First-principles data

When Rh substituting for Fe (next to 8 Fe) in Fe3Si in Fm-3m (1 in 24) is calculated with r2SCAN-L, the density of states within about 0.4 eV of the Fermi level is 0.868 states/eV per atom, the spin polarisation near the Fermi level is -22.97 %, the net spin moment of the cell is 43.5 μB and the largest spin moment on one atom is 2.486 μB.

When Al₅Cu₄GaSc₂ in Cmmm is calculated with DFT-r2SCAN, the density of states within about 0.4 eV of the Fermi level is 0.279 states/eV per atom and the energy of mixing from ScCu2Al3 and ScCu2Ga3 in the P6/mmm structure is -7.258 meV/atom.

When AlMn₅Nb₄ in P4/mmm is calculated with BEEF-vdW (remark: doubtful: it includes the strain energy of another functional's geometry), the energy of formation is -0.2 eV per atom.

We ran N12 on germanium at the bismuth position (site 2 of 2) in Bi₂O₆SrZr in R3 (1/8 substitution) and found that its calculated gap between filled and empty levels is 0.407 eV.

When a (110)-oriented surface of O₂V in Cmcm (4.7 Å thick film) is calculated with WC (remark: doubtful: it includes the strain energy of another functional's geometry), the surface energy is 0.6 J/m².

When a two-dimensional (2D) nanosheet of Ge₂SeTe in P2₁/m (2-layer slab) is calculated with rev-vdW-DF2, the mean distance to the nearest neighbour is 2.685 Å, the height between the outermost atoms is 20.50 Å and the mean spacing of the layers is 11.77 Å.

We ran mBEEF on Ag₂HgSe₂SnTe₂ in Fmm2 and found that its density of states within about 0.4 eV of the Fermi level is 0.127 states/eV per atom.

When antimony at the tin position (site 2 of 2) in PbSn₄Te₅ in C2/m (1/12 substitution) is calculated with DFT-r2SCAN (remark: doubtful: it includes the strain energy of another functional's geometry), the substitution energy is 1.0 eV.

When a (001)-oriented surface of Al₂O₃ in C2/c (11.6 Å thick film) is calculated with sX-LDA, the ionization potential is 7.7 eV.

When a (100)-oriented surface of MgO₂Zn in Pmma (14.8 Å thick film) is calculated with HSE12, the calculated band gap is 4.5 eV. In the lab, Mg0.5Zn0.5O (alloy) shows a band gap of 4.5 eV (film).

We ran DFT-HSE06 on Ba substituting for Rb in RbLiTe in P4/nmm (1 in 16) (remark: doubtful) and found that its net spin moment of the cell is 1 μB.

We ran r2SCAN+SOC on a (001)-oriented surface of AsGa₂Sb in P2₁ (10.9 Å thick film) and found that its density of states within about 0.2 eV of the Fermi level is 0.334 states/eV per atom.

We ran PET-OMAD-S (machine-learned potential) on BaCrO4 in I41/amd and found that its elastic constant C11 is 88.53 GPa, its elastic constant C12 is 14.85 GPa, its elastic constant C13 is 32.93 GPa, its elastic constant C33 is 156.4 GPa and its elastic constant C44 is 14.07 GPa.

When copper at the palladium position (site 1 of 4) in Ag₂CrPd₉ in P4/mmm (1/18 substitution) is calculated with GAM (remark: not the ground state), the density of states within about 0.4 eV of the Fermi level is 1.030 states/eV per atom, the spin polarisation near the Fermi level is 25.18 %, the net spin moment of the cell is 6.637 μB and the largest spin moment on one atom is 3.178 μB.

When neutral gallium on the germanium site in GaGe₂Sb in I4̄2d (cell size N_atoms = 32) is calculated with DFT-PBEsol, the density of states within about 0.4 eV of the Fermi level is 0.137 states/eV per atom.

We ran HSE06+D3 on HfSSe in C2/c and found that its volume is 24 Å³ per atom.

When a (100)-oriented surface of IrMgPtTi in I4̄m2 (4.1 Å thick film) is calculated with DFT-HSE06, the density of states within about 0.2 eV of the Fermi level is 0.453 states/eV per atom.

When a (100)-oriented surface of AuCuSn₃ in P1̄ (7.7 Å thick film) is calculated with HSEsol, the calculated band gap is 0.0 eV.

We ran HSE12 on the (100) surface of Ga6PAs5 in C2 (11.9 Å film) and found that its ionization potential is 5.6 eV.

When tin at the gallium position (next to 12 Ga) in Ga₇Hf in Fm3̄m (1/28 substitution) is calculated with DFT (LDA), the density of states within about 0.4 eV of the Fermi level is 0.472 states/eV per atom.

When neutral silicon on the platinum site in Ni₃PtSi₄Zr₂ in P4̄m2 (40-site supercell, all Δμ = 0 relative to the elemental phases) is calculated with vdW-DF2 (remark: doubtful: it includes the strain energy of another functional's geometry), the defect formation energy is 1.8 eV.

When Al₃In₂P₃Sb₂ in R3m is calculated with PET-OMAD-S (machine-learned potential), the elastic constant C44 is 24.86 GPa, the Poisson's ratio (Hill average) is 0.307, the Vickers hardness (empirical estimate) is 4.053 GPa, the longitudinal speed of sound in a polycrystal is 4.792 km/s, the transverse speed of sound in a polycrystal is 2.527 km/s and the elastic Debye temperature is 285.6 K.

When indium at the mercury position in Ba₂Hg in I4/mmm (1/9 substitution) is calculated with N12, the density of states within about 0.4 eV of the Fermi level is 0.980 states/eV per atom.

We ran DFT (LDA) on a neutral Co-on-Pd antisite in TiCoPdGa in I-4m2 (32-atom cell, from the pure elements) (remark: doubtful: it includes the strain energy of another functional's geometry) and found that its defect formation energy is 0.4 eV.